We ran PBEsol on the indium gallium aluminum phosphide In₂GaAlP₄ (space group P1) (Cm atomic arrangement with 54% mixed pairs) and found that its energy relative to the Cm ordering with 46% unlike pairs is -11.01 meV/atom. When Hg₄S₂SeTe (space group P1) (Cm atomic arrangement with 54% mixed pairs) is calculated with PBE, the energy relative to the Cm ordering with 46% unlike pairs is -8.825 meV/atom.